{"compound": "Ag3In", "space_group": "C2/m", "system": "(100) surface, 5.0 Å film", "method": "r²SCAN", "remark": "doubtful", "density of states within about 0.2 eV of the Fermi energy [states/eV per atom]": 0.386}
{"compound": "(100)-oriented CrO₄Ta surface", "space_group": "Cmmm, #65", "system": "9.7 Å film", "method": "GGA-PBEsol", "density of states within about 0.2 eV of the Fermi energy [states/eV per atom]": 0.410, "spin polarisation near the Fermi level [%]": 67.37, "maximum site-projected spin moment [μ_B]": 2.998}
{"compound": "(010)-oriented orthorhombic PtSi surface", "system": "3.6 Å film", "method": "RPBE", "remark": "doubtful", "density of states within about 0.2 eV of the Fermi energy [states/eV per atom]": 0.600}
{"compound": "CoNi2Al3", "space_group": "P-3m1", "system": "(10-10) surface, 7.0 Å film", "method": "GGA-PBE", "density of states within about 0.2 eV of the Fermi energy [states/eV per atom]": 0.587}